{"formula": "orthorhombic NaLi2Ag2F5", "sg": "Imm2, No. 44", "xc": "DFT-PBE", "average electron effective mass [m_0]": 0.54}